Calculated properties

When the reaction O-AlEt2* + H → O-AlEt(CH2CH2)* + H2 (hydrogen abstraction by a radical; following O-H* + AlEt3 → O-AlEt2* + C2H6; the grafted Al is bonded to one O and one OH of the surface) on α-cristobalite SiO2(101) at a hydroxyl coverage of 4.9 nm⁻² (one OH per silanol Si) (lateral cell size 1.63 nm²) is calculated with r²SCAN+rVV10 (remark: no other adsorption site was searched), the ΔE_ZPE for reactant adsorption before reaction is 0.01 eV.
We ran r²SCAN+rVV10 on the reaction GeCl2(g) → GeCl2* (addition to dangling bonds; the Ge atom bridges the two sites) at the two atoms of the upper terrace's last dimer (bare Si and bare Si) on otherwise H-terminated Si(001)-(2×1) with rebonded SB steps (lateral cell area of 4.73 nm²) (remark: one of the step's bonds has already formed) and found that its ΔE_ZPE of adsorption, prior to reaction is 0.02 eV.
When the etch step (*N)2(*NH)Si(NH2) + H2O(g) → (*N)2Si(NH2)(OH) + *NH2 (H2O breaking the Si-N back bond (to *NH)) on a-Si3N4 surface model with 4.3 NH2 sites and 4.3 NH sites per nm² (reacting Si initially has N nearest neighbors at 1.71, 1.71, 1.81 and 1.85 Å and loses its bond to the one at 1.71 Å, 1.16 nm² cell) is calculated with r²SCAN+rVV10 (remark: one patch of a glass that a learned potential made; one site of one small amorphous model; the surface is metastable, as it has a lower form), the ΔZPE_ads (before reaction) is 0.12 eV.